DFT results

GGA-PBE gives TiNbTa₂Si₈ (space group C222) ((1,1) superlattice) an average bond length from Nb to its 14 closest atoms of 2.872 angstrom.